First-principles data

formula & symmetry & system & functional & calculated band gap [eV] & measured \\
\hline
BN & F-43m & (110) surface, 5.1 Å film & PBE0@PBE & 4.82 & bulk BN (cubic, F-43m): band gap 6.5 eV \\